compound  space group  functional  hole mass (along c) [m_e]  hole mass (along b) [m_e]  hole mass (along a) [m_e]
Rb2Si3B2O10  No. 43  r2SCAN  8.1  12  17